r2SCAN run on SrCu2GeS4 (space group I-42m), (001) surface finished: IP = 5.32 eV
r2SCAN run on AgTiF6 (space group P-1) finished: bulk modulus B0 = 20 GPa